Calculated properties

GGA-PBEsol predicts that wurtzite AlN carrying Mg on the cation sublattice at 2.08% site occupancy and O on the anion sublattice at 2.08% site occupancy (zero pressure, one Al47MgN47O SQS) (remark: not checked against measurements) has a lattice constant a of 3.117 Å and a unit-cell edge c of 4.985 Å.